r²SCAN predicts that HfNiZn5 (P4/mmm) has a colour CIELAB (L*) of 78, a colour CIELAB (a*) of -4, a colour CIELAB (b*) of 3 and a colour CIELAB (C*) of 5.

r2SCAN+rVV10 predicts that NaTl2CaBr5 (Cmc21) has a quadrupole coupling size (Ca) of 0.878 MHz and a highest NQR line (Ca) of 0.185 MHz.

r2SCAN+rVV10 predicts that Ba6SbSe4 (Cmcm) has a net spin moment (with spin-orbit coupling) of 0.95 μB per formula unit.

r²SCAN gives BaCa7Mg5 (Imm2) a resistivity times mean free path along worst axis of 31.9 ×10⁻¹⁶ Ω m².

r2SCAN+rVV10 predicts that KMnTe2 (I-4m2) has a volume of 32.7 Å³/atom.

HSE06 predicts that Mg2MnTaO6 (P21/m) has a theoretical least direct gap of 2.36 eV and a theoretical band gap with spin-orbit coupling of 2.35 eV.

r²SCAN gives AuSi (Cmcm) a permittivity at 633 nm (ε1) of 15 and a permittivity at 633 nm (ε2) of 16.

r2SCAN+rVV10 predicts that Tl5TaSe6 (C2/m) has a states at the Fermi level per eV per atom of its element (Tl 6s) of 0.14, a states at the Fermi level per eV per atom of its element (Tl 6p) of 0.041, a states at the Fermi level per eV per atom of its element (Ta 5d) of 0.38 and a states at the Fermi level per eV per atom of its element (Se 4p) of 0.28.

r²SCAN gives Ni8Ge2P (Immm) a colour CIELAB (L*) of 79, a colour CIELAB (a*) of 0.00, a colour CIELAB (b*) of 9 and a colour CIELAB (C*) of 9.

r2SCAN+rVV10 predicts that C9H4OF4 (P1) has a distance to the next valence band of 0.29 eV.

r2SCAN+U+rVV10 gives Fe2VBr8 (C2/m) a Neel temperature of 140 K, a mean field temperature of 501 K, a Curie Weiss temperature of -454 K, a magnon bandwidth of 102 meV, a fastest magnon speed of 8.5 km/s and a slowest magnon speed of 3.0 km/s.

r²SCAN predicts that Sr3Au4Al4 (Immm) has a volume of 22.2 Å³/atom.

HSE06 predicts that CsTaOCl4 (C2) has a theoretical least direct gap of 4.39 eV, a theoretical band gap with spin-orbit coupling of 4.20 eV and a theoretical least direct gap with spin-orbit coupling of 4.31 eV.

r²SCAN predicts that Y2Fe2Rh2IrB4 (Fmmm) has a sizes of spin moments (with spin-orbit coupling, Fe) of 2.20 μB.

HSE06 gives Zn2Co3O8 (P63mc) a sizes of the largest moments within atomic spheres (Co) of 0.82 μB and a sizes of the largest moments within atomic spheres (O) of 0.17 μB.

r2SCAN+U predicts that Hg3VTe2F6 (C2/m) has a theoretical band gap of 1.35 eV.